First-principles data

| Formula | System | Functional | Remark | Result |
|---|---|---|---|---|
| low quartz SiO₂(101̄0) with 7.6 vicinal silanols per square nanometre | etch step (*O)3SiF + HF(g) → (*O)2SiF2 + *OH (HF breaking the Si-O back bond, with a neighbouring group of the surface as the proton's relay), 1.31 nm² slab model | HSE06-D3(BJ)//r2SCAN+rVV10 | not checked against measurements | E_ads of the reactant (negative if bound) -0.66 eV; ΔE_rxn from isolated reactants to product -0.30 eV |
| β-Si₃N₄(0001) (NH₂: 6.0 nm⁻², NH: 6.0 nm⁻²) | etch step (*N)2(*NH)SiCl + HF(g) → (*N)2(*NH)SiF + HCl(g) (HF replacing Cl), 1.50 nm² slab model | HSE06-D3(BJ)//r2SCAN+rVV10 with a CCSD(T) cluster correction | not checked against measurements | E_ads of the reactant (negative if bound) -0.76 eV |